Relaxed structures from a DFT study of Cu on Al's site at the As core of the 90° Shockley partial in AlAs (F-43m)

They can include metastable forms and reference structures, such as a clean host or a free molecule. Learned potentials proposed many of the starting structures, and made any amorphous part.

The defect in the dipole's cell (Al287As288Cu, net moment 2 μB), relaxed in r2SCAN:
576
Lattice="19.6482 -19.728 0.0167 22.0094 19.728 -0.0284 0 0 16.0645" pbc="T T T"
As 15.676 -13.571 0.014
Al 17.995 -12.745 0.012
As 10.989 -10.268 0.017
As 17.976 -10.275 0.008
Al 20.296 -9.454 0.007
As 20.339 -6.99 0.008
As 27.228 -7 0.004
Al 8.611 -6.152 0.012
Al 15.715 -6.152 0.002
Al 22.66 -6.162 0.005
Al 29.539 -6.211 0.025
As 29.602 -3.755 0.017
As 36.27 -3.781 0.012
As 8.524 -3.686 0.009
As 15.843 -3.69 -0.001
As 22.792 -3.699 0.004
Al 18.208 -2.871 0.006
Al 25.118 -2.864 -0.005
As 3.481 -0.421 0.023
As 18.545 -0.424 0.008
Al 7.93 0.436 0.029
As 35.47 2.815 0.022
As 21.19 2.872 0.001
As 14.41 3.016 -0.006
Al 23.527 3.708 -0.003
Al 37.787 3.681 0
Al 16.699 3.766 0.006
As 30.656 6.107 0.036
As 16.757 6.203 0.012
As 23.636 6.167 0.001
Al 19.057 7.009 0.005
Al 25.971 6.978 0.006
Al 32.995 6.964 0.006
As 12.16 9.438 -0.008
As 26.001 9.444 -0.001
As 19.069 9.457 0.01
Al 14.465 10.237 0.032
Al 21.371 10.283 -0.004
Al 28.33 10.262 0.01
As 21.326 12.739 -0.01
As 28.3 12.733 -0.01
Al 16.723 13.51 0.006
Al 23.631 13.563 -0.016
Al 18.877 16.84 -0.016
Al 30.655 3.617 0.105
As 14.434 12.674 0.076
Al 31.919 -3.006 0.224
Al 13.977 0.622 0.26
As 32.487 -0.632 0.699
Al 11.645 0.654 1.348
As 12.252 -3.571 1.874
As 28.851 -0.474 1.949
As 34.73 -0.529 1.878
Al 24.37 0.424 1.939
As 10.982 2.968 1.915
As 16.967 -16.86 2.026
Al 19.264 -16.029 2.015
As 19.172 -13.565 2.014
As 26.071 -13.527 1.995
Al 14.474 -12.77 2.027
Al 21.474 -12.739 2.01
As 14.476 -10.278 2.013
As 21.451 -10.279 2.011
As 28.339 -10.264 2.001
Al 16.81 -9.452 2.018
Al 30.657 -9.507 2.013
Al 9.831 -9.418 2.031
Al 23.755 -9.449 2.011
As 30.65 -7.081 2.018
As 16.855 -6.977 2.022
As 23.79 -6.993 2.011
As 9.843 -6.918 2.017
Al 19.194 -6.162 2.017
Al 26.099 -6.18 2.008
Al 12.19 -6.071 1.96
As 5.026 -3.687 2.018
As 19.328 -3.698 2.023
As 26.198 -3.721 2.003
Al 21.671 -2.863 2.009
Al 28.51 -2.928 2.015
Al 35.148 -2.937 2.027
Al 7.348 -2.84 2.046
Al 14.701 -2.828 1.994
As 22.01 -0.412 1.992
Al 4.614 0.426 2.034
Al 39.311 0.401 2.009
As 4.231 2.871 1.995
As 17.762 2.869 2.017
As 24.694 2.873 1.995
Al 20.072 3.705 2.015
Al 27.07 3.67 2.005
Al 6.483 3.759 1.958
Al 13.252 3.828 1.971
As 27.145 6.142 2.009
As 34.147 6.088 1.996
As 20.178 6.162 2.014
As 13.303 6.252 2.009
Al 8.711 7.033 1.962
Al 15.616 7.006 2.02
Al 22.491 6.996 2.011
As 15.618 9.442 2.035
As 29.517 9.436 2.019
As 22.522 9.457 2.008
Al 17.914 10.27 2.019
Al 24.84 10.28 2.006
As 17.868 12.716 2.022
As 24.808 12.745 1.997
Al 20.158 13.555 1.999
Al 27.127 13.572 1.999
As 20.042 16.001 1.986
Al 22.32 16.848 1.976
As 22.018 19.301 1.957
Al 32.942 -6.281 2.126
As 7.007 -0.379 2.128
As 15.221 -0.422 2.095
Al 17.516 0.413 2.054
As 31.783 2.772 2.149
Al 34.241 3.578 2.069
Al 29.497 6.943 2.051
As 32.906 -3.858 2.256
Al 31.116 0.389 2.437
As 11.658 -0.368 3.678
Al 11.158 -2.785 3.935
As 38.08 -0.434 3.908
Al 27.71 0.411 3.902
Cu 35.833 0.46 3.868
Al 9.897 3.826 3.935
As 20.441 -16.86 4.017
Al 22.726 -16.021 4.018
As 15.684 -13.568 4.021
As 22.628 -13.567 4.018
Al 17.995 -12.742 4.019
Al 24.918 -12.736 4.013
As 10.992 -10.279 4.033
As 17.983 -10.275 4.02
As 24.887 -10.288 4.016
Al 20.3 -9.455 4.019
Al 27.187 -9.481 4.011
Al 13.316 -9.411 4.014
As 20.344 -6.993 4.02
As 27.189 -7.046 4.017
As 13.338 -6.913 3.995
Al 29.507 -6.325 4.024
Al 22.661 -6.163 4.018
Al 15.699 -6.13 4.03
Al 8.678 -6.049 4.028
As 29.502 -3.911 4.007
As 15.8 -3.659 4.043
As 22.787 -3.704 4.015
As 36.283 -3.744 4.048
As 8.7 -3.526 4.025
Al 3.787 -2.887 4.017
Al 18.187 -2.857 4.03
Al 25.109 -2.877 4.008
As 3.453 -0.431 4.002
As 25.397 -0.423 3.982
Al 1.114 0.411 3.99
Al 20.911 0.42 4.032
As 28.219 2.834 4.034
As 35.439 2.811 4.018
As 14.313 2.877 3.97
As 21.207 2.872 4.017
As 7.606 3.024 3.995
Al 16.626 3.695 4.015
Al 23.542 3.705 4.007
Al 37.718 3.676 3.984
As 16.721 6.15 4.026
As 23.65 6.169 4.013
As 9.864 6.254 3.965
Al 33.001 6.95 4.017
Al 12.167 7.039 4.013
Al 19.03 6.978 4.02
Al 25.984 6.989 4.014
As 19.055 9.431 4.021
As 12.155 9.466 4.021
As 26.023 9.464 4.011
Al 14.473 10.229 4.049
Al 21.358 10.27 4.015
Al 28.355 10.299 4.018
As 21.315 12.726 4.008
As 28.355 12.791 4.003
Al 16.723 13.546 4.032
Al 23.618 13.553 4.002
As 23.499 16.01 3.988
Al 18.885 16.893 3.98
As 18.56 -0.413 4.09
Al 14.026 0.419 4.054
As 30.656 6.092 4.079
As 14.456 12.655 4.09
Al 7.942 0.629 4.171
Al 30.649 3.597 4.153
Al 31.722 -3.032 4.258
As 31.218 -0.615 4.79
Al 10.489 0.65 5.54
As 28.9 -0.616 5.775
As 34.868 -0.436 5.84
Al 39.271 0.39 5.876
As 16.947 -16.868 6.006
Al 19.251 -16.039 6.02
As 19.163 -13.572 6.027
As 26.07 -13.522 6.031
Al 14.51 -12.73 6.021
Al 21.468 -12.747 6.028
As 21.444 -10.286 6.029
As 28.341 -10.262 6.019
As 14.492 -10.25 6.02
Al 23.748 -9.459 6.024
Al 30.653 -9.484 6.045
Al 9.831 -9.422 6.04
Al 16.824 -9.444 6.026
As 16.868 -6.977 6.025
As 23.778 -7.005 6.028
As 9.84 -6.923 6.035
Al 19.203 -6.163 6.028
Al 26.088 -6.207 6.027
Al 12.185 -6.076 6.02
As 26.165 -3.758 6.024
As 5.013 -3.707 6.017
As 19.337 -3.703 6.027
As 12.241 -3.575 6.016
Al 28.48 -3.031 6.003
Al 7.33 -2.856 6.016
Al 21.678 -2.867 6.025
Al 35.129 -2.86 6.037
As 22.021 -0.419 6.036
Al 4.507 0.427 6.018
Al 24.349 0.436 6.009
As 4.227 2.88 6.009
As 17.74 2.866 6.026
As 24.678 2.883 6.023
As 10.976 2.993 5.951
Al 20.063 3.696 6.02
Al 27.04 3.694 6.018
Al 34.308 3.697 5.997
Al 6.487 3.765 6.032
Al 13.294 3.751 5.995
As 13.293 6.193 6.01
As 20.173 6.156 6.026
As 27.136 6.16 6.028
As 34.193 6.17 6.032
Al 8.714 7.03 5.982
Al 15.603 6.986 6.035
Al 22.489 6.987 6.02
As 22.52 9.448 6.021
As 29.512 9.451 6.033
Al 17.912 10.253 6.028
Al 24.839 10.27 6.018
As 17.875 12.696 6.023
As 24.803 12.734 6.009
Al 20.157 13.558 6.015
Al 27.121 13.557 6.006
As 20.038 16.009 5.992
Al 22.318 16.855 5.994
As 22.008 19.31 5.968
As 30.648 -7.054 6.053
Al 32.952 -6.276 6.106
Al 14.659 -2.799 6.065
As 6.825 -0.421 6.067
Al 17.358 0.423 6.076
Al 29.486 6.965 6.06
As 15.612 9.426 6.054
As 32.926 -3.847 6.189
As 14.951 -0.346 6.184
As 31.966 2.817 6.17
Al 32.687 0.431 6.464
As 10.197 -0.428 7.732
Al 35.932 0.363 7.836
Al 10.846 -2.826 7.941
Al 27.953 0.415 7.904
As 20.438 -16.857 8.028
Al 22.726 -16.022 8.034
As 15.676 -13.57 8.035
As 22.635 -13.562 8.034
Al 17.996 -12.745 8.036
Al 24.919 -12.702 8.03
As 17.976 -10.275 8.038
As 24.902 -10.255 8.033
Al 20.296 -9.454 8.037
Al 13.323 -9.433 8.032
Al 27.209 -9.445 8.027
As 20.34 -6.989 8.04
As 27.233 -6.995 8.036
As 13.363 -6.95 8.012
Al 8.611 -6.152 8.045
Al 15.715 -6.152 8.034
Al 22.661 -6.161 8.037
As 36.274 -3.792 8.017
As 8.524 -3.686 8.042
As 15.843 -3.689 8.032
As 22.793 -3.698 8.035
Al 3.811 -2.878 8.034
Al 18.208 -2.871 8.038
Al 25.12 -2.862 8.024
As 18.545 -0.424 8.04
As 25.557 -0.418 7.955
As 38.266 -0.432 7.958
Al 1.111 0.414 8.016
Al 20.88 0.422 8.023
As 35.467 2.82 8.025
As 7.634 2.893 8.009
As 21.189 2.872 8.033
As 28.25 2.855 8.003
As 14.41 3.016 8.027
Al 23.526 3.709 8.029
Al 37.788 3.683 7.999
Al 9.873 3.816 7.971
Al 16.698 3.766 8.038
As 9.856 6.242 7.987
As 16.757 6.203 8.044
As 23.636 6.167 8.033
Al 12.168 7.008 8.017
Al 19.057 7.009 8.036
Al 25.97 6.978 8.037
Al 32.994 6.966 8.034
As 12.159 9.437 8.024
As 26.001 9.444 8.032
As 19.069 9.457 8.039
Al 21.371 10.284 8.03
Al 28.33 10.262 8.041
As 21.326 12.739 8.024
As 28.3 12.733 8.023
Al 16.727 13.501 8.028
Al 23.63 13.563 8.018
As 23.516 16.023 8.003
Al 18.879 16.838 8
As 10.989 -10.267 8.056
Al 29.546 -6.204 8.054
As 29.614 -3.743 8.05
As 3.477 -0.421 8.061
Al 7.929 0.436 8.061
Al 30.659 3.615 8.113
As 30.656 6.106 8.068
Al 14.465 10.234 8.062
As 14.435 12.671 8.103
Al 31.939 -3.007 8.251
Al 13.977 0.621 8.293
As 32.488 -0.606 8.77
Al 11.645 0.654 9.382
As 34.783 -0.612 9.785
As 12.253 -3.572 9.907
As 10.982 2.968 9.948
As 16.978 -16.849 10.036
Al 19.284 -16.023 10.04
As 19.172 -13.562 10.043
As 26.07 -13.526 10.027
Al 14.478 -12.775 10.045
Al 21.477 -12.738 10.041
As 14.475 -10.284 10.044
As 21.451 -10.278 10.042
As 28.339 -10.264 10.033
Al 16.81 -9.456 10.047
Al 30.657 -9.509 10.044
Al 23.756 -9.448 10.042
As 30.647 -7.082 10.049
As 23.791 -6.992 10.043
Al 19.193 -6.164 10.049
Al 26.1 -6.179 10.04
Al 12.19 -6.072 9.993
As 26.198 -3.72 10.034
Al 35.159 -3.038 10.047
Al 21.671 -2.863 10.039
Al 28.51 -2.929 10.046
Al 14.702 -2.828 10.027
As 28.849 -0.472 9.972
As 22.01 -0.412 10.023
Al 24.371 0.424 9.968
Al 39.318 0.423 9.979
As 4.231 2.872 10.026
As 17.761 2.869 10.049
As 24.694 2.873 10.026
Al 34.213 3.57 10.036
Al 20.071 3.706 10.047
Al 27.07 3.67 10.033
Al 6.484 3.76 9.989
Al 13.251 3.828 10.004
As 27.143 6.142 10.041
As 34.15 6.075 10.033
As 20.177 6.163 10.046
As 13.303 6.252 10.041
Al 8.711 7.033 9.994
Al 22.491 6.995 10.043
As 22.522 9.456 10.041
Al 17.916 10.264 10.05
Al 24.84 10.279 10.038
As 17.87 12.712 10.049
As 24.809 12.745 10.03
Al 20.159 13.554 10.033
Al 27.127 13.572 10.032
As 20.039 16.009 10.015
Al 22.322 16.847 10.009
As 22.01 19.304 9.997
Al 9.83 -9.417 10.066
As 16.854 -6.98 10.054
As 9.843 -6.918 10.052
As 5.027 -3.687 10.051
As 19.327 -3.699 10.055
Al 7.349 -2.839 10.079
As 15.221 -0.423 10.127
Al 4.615 0.428 10.067
Al 17.516 0.413 10.086
Al 29.494 6.945 10.078
Al 15.617 7.005 10.051
As 15.618 9.441 10.066
As 29.516 9.437 10.051
Al 32.943 -6.298 10.153
As 7.008 -0.377 10.162
As 31.77 2.777 10.182
As 32.897 -3.87 10.291
Al 31.095 0.399 10.5
As 11.662 -0.369 11.71
As 38.127 -0.422 11.944
Al 27.707 0.409 11.933
Al 35.732 0.406 11.921
Al 24.919 -12.735 12.046
As 24.886 -10.288 12.049
Al 27.186 -9.482 12.043
Al 13.316 -9.416 12.046
As 27.187 -7.047 12.049
As 13.338 -6.917 12.028
Al 22.659 -6.165 12.049
As 29.495 -3.915 12.039
As 22.785 -3.705 12.046
Al 3.789 -2.886 12.049
Al 25.106 -2.878 12.039
Al 11.159 -2.784 11.967
As 3.451 -0.43 12.034
As 25.395 -0.423 12.012
Al 1.115 0.419 12.024
As 14.314 2.877 12.002
As 21.207 2.872 12.049
As 35.454 2.854 12.039
As 7.606 3.025 12.028
Al 16.627 3.695 12.047
Al 23.542 3.705 12.039
Al 37.795 3.687 12.016
Al 9.897 3.826 11.968
As 23.649 6.168 12.045
As 9.864 6.255 11.996
Al 32.997 6.943 12.05
Al 12.167 7.037 12.045
Al 25.983 6.989 12.046
As 26.022 9.463 12.043
Al 21.358 10.269 12.048
As 21.316 12.728 12.041
As 28.356 12.79 12.035
Al 23.62 13.552 12.035
As 23.499 16.011 12.021
Al 18.88 16.853 12.016
As 20.444 -16.854 12.05
Al 22.732 -16.018 12.05
As 15.676 -13.572 12.053
As 22.628 -13.565 12.05
Al 17.999 -12.749 12.051
As 10.992 -10.285 12.065
As 17.978 -10.282 12.052
Al 20.298 -9.459 12.051
As 20.342 -6.996 12.052
Al 29.505 -6.33 12.056
Al 15.698 -6.132 12.062
Al 8.678 -6.048 12.06
As 36.282 -3.768 12.086
As 15.8 -3.661 12.075
As 8.701 -3.525 12.058
Al 18.187 -2.858 12.062
As 18.561 -0.414 12.122
Al 14.029 0.42 12.087
Al 20.912 0.42 12.064
As 28.216 2.834 12.065
As 30.65 6.101 12.111
As 16.722 6.15 12.058
Al 19.03 6.977 12.053
As 19.055 9.431 12.054
As 12.155 9.465 12.053
Al 14.473 10.221 12.082
Al 28.354 10.299 12.051
As 14.453 12.648 12.123
Al 16.727 13.511 12.067
Al 7.948 0.63 12.204
Al 30.637 3.614 12.182
Al 31.713 -3.04 12.293
As 31.189 -0.624 12.818
Al 10.486 0.651 13.568
As 28.879 -0.621 13.815
As 5.014 -3.707 14.048
As 12.242 -3.576 14.048
Al 28.471 -3.039 14.04
Al 7.331 -2.855 14.047
As 34.822 -0.473 13.97
Al 4.511 0.429 14.049
Al 24.349 0.435 14.042
Al 39.281 0.413 13.981
As 4.228 2.881 14.043
As 10.976 2.992 13.983
Al 13.294 3.752 14.027
As 13.293 6.194 14.042
Al 8.714 7.03 14.015
As 24.804 12.734 14.041
Al 20.158 13.558 14.048
Al 27.122 13.556 14.038
As 20.036 16.017 14.031
Al 22.321 16.854 14.027
As 22.005 19.312 13.997
As 16.957 -16.856 14.059
Al 19.27 -16.033 14.06
As 19.163 -13.57 14.064
As 26.07 -13.522 14.063
Al 14.512 -12.737 14.068
Al 21.469 -12.746 14.062
As 14.49 -10.258 14.053
As 21.442 -10.286 14.062
As 28.34 -10.263 14.051
Al 23.747 -9.46 14.057
Al 30.652 -9.487 14.078
Al 9.83 -9.421 14.071
Al 16.823 -9.448 14.061
As 30.644 -7.057 14.086
As 16.867 -6.981 14.057
As 23.774 -7.007 14.06
As 9.84 -6.922 14.066
Al 32.95 -6.286 14.143
Al 19.202 -6.165 14.06
Al 26.084 -6.21 14.06
Al 12.186 -6.076 14.052
As 26.157 -3.761 14.055
As 19.336 -3.705 14.059
Al 21.678 -2.868 14.058
Al 35.13 -2.93 14.083
Al 14.659 -2.8 14.097
As 6.828 -0.421 14.097
As 22.022 -0.42 14.068
Al 17.359 0.422 14.108
As 17.741 2.866 14.058
As 24.678 2.882 14.055
Al 20.063 3.695 14.053
Al 27.039 3.693 14.054
Al 34.289 3.678 14.098
Al 6.488 3.765 14.064
As 20.173 6.156 14.059
As 27.134 6.159 14.061
As 34.197 6.151 14.058
Al 15.603 6.985 14.069
Al 22.49 6.986 14.052
Al 29.482 6.968 14.097
As 15.612 9.426 14.088
As 22.521 9.447 14.053
As 29.511 9.452 14.065
Al 17.914 10.25 14.064
Al 24.839 10.269 14.05
As 17.876 12.695 14.066
As 32.91 -3.856 14.224
As 14.953 -0.346 14.217
As 31.948 2.824 14.201
Al 32.594 0.435 14.516
As 10.198 -0.427 15.761
As 13.363 -6.95 16.043
Al 10.846 -2.825 15.972
As 25.553 -0.419 15.99
As 38.258 -0.431 16.021
Al 35.915 0.349 16.012
Al 27.948 0.412 15.953
As 7.635 2.893 16.042
As 28.248 2.854 16.038
Al 9.873 3.815 16.003
As 9.856 6.242 16.019
As 23.517 16.022 16.034
As 20.438 -16.857 16.069
Al 22.726 -16.023 16.069
As 22.634 -13.563 16.068
Al 24.918 -12.704 16.063
As 24.9 -10.257 16.065
Al 13.323 -9.433 16.066
Al 27.206 -9.448 16.06
Al 3.812 -2.878 16.064
Al 1.115 0.415 16.054
Al 20.881 0.422 16.056
Al 12.168 7.008 16.05
